Calculations on Al4CoRu3 (I4/mmm) (+1.5% biaxial strain in the (110) plane) with MACE-MPA-0 (machine-learned potential) yield an energy relative to the unstrained cell of 7.050 meV/atom and a mean in-plane stress, positive in tension of 5.614 GPa. Calculations on Ba3Sr5Ti8O24 (P4/mmm) (+1.5% biaxial strain in the (110) plane) with PET-OMat-S+D3(BJ) (machine-learned potential) yield an energy relative to the unstrained cell of 5.292 meV/atom and a mean in-plane stress, positive in tension of 4.667 GPa.